| crystal | symmetry | theory | result |
|---|---|---|---|
| RbCrP2Se6S | C2 | r2SCAN+rVV10 | effective hole mass mh parallel to [101] 1.1 m_e; m*h (18° off [10−1]) 7.3 m_e; hole mass along the b-axis 32 m_e |
| RbGdS2 | R-3m | r2SCAN+rVV10 | valence-band hole effective mass within the ab plane 0.72 m_e; hole eff. mass (c direction) 4.6 m_e |
| Sr2BeGe2O7 | P-421m | DFT (r2SCAN) | valence-band hole effective mass within the ab plane 4.2 m_e; hole eff. mass (c direction) 16 m_e |
| Rb3Pr2PmS6 | C2/m | r2SCAN+rVV10 | hole mass along the b-axis 0.73 m_e; m*h,a 0.73 m_e; out-of-plane hole effective mass (⊥ ab) 3.8 m_e |
| Tl2U3O8(IO3)4 | P-1 | DFT (r2SCAN) | hole effective mass at 5° from the normal to the ac plane 2.9 m_e; effective hole mass along a direction 20° from the a axis 21 m_e |
| Mg2Cr3O8 | P6_3mc | r2SCAN+U | valence-band hole effective mass within the ab plane 6.5 m_e; hole eff. mass (c direction) 10 m_e |
| K2SrCr2O8 | R-3m | DFT (r2SCAN) | valence-band hole effective mass within the ab plane 2.1 m_e |
| C7H11NO3S | Cc | r2SCAN+rVV10 | mh at 4° to [001] 3.0 m_e; m* of holes at 4° from the normal to (100) 5.9 m_e |
| K3MgIn3Br8 | R-3m | r2SCAN+rVV10 | valence-band hole effective mass within the ab plane 3.0 m_e; hole eff. mass (c direction) 0.66 m_e |
| CoV2O6 | C2/c | r2SCAN+U | effective hole mass along a direction 10° from the a axis 6.4 m_e; hole mass along the b-axis 11 m_e; hole eff. mass (10° from ab-plane normal) 13 m_e |
| LiCrSnCl6 | P-31c | r2SCAN+U | valence-band hole effective mass within the ab plane 0.64 m_e; hole eff. mass (c direction) 0.61 m_e |
| FrCuMgSe2 | Cmme | r2SCAN+rVV10 | m*h,a 0.77 m_e; hole eff. mass (c direction) 2.5 m_e; hole mass along the b-axis 23 m_e |